cubic TiBaO3, compare: structure by RPBE against the same structure → RPBE energy relative to the lower-energy structure reported for its trial 25 meV per atom